## cubic PbHgLi₂ in F4̄3m
r2SCAN+rVV10 results
cell volume per atom: 20.4 Å3/atom